Calculated properties

compound	case	functional	remark	reaction energy from the separated reactants to the adsorbed products [eV]	reaction energy between isolated reactants and isolated products [eV]
amorphous SiO2 with 4.1 OH per nm²	reaction [C2H3O2]* + TiCl4 → Cl* + [C2H3O2]TiCl3 at a full inhibitor layer of acetic acid (bound by AcOH + OH* → C2H3O2* + H2O; 3.4 per nm²), less one molecule per cell,, 1.45 nm² cell	optB88-vdW//r2SCAN+rVV10	not checked against measurements; one patch of a glass that a learned potential made; the slab has a lower form	-0.69	0.39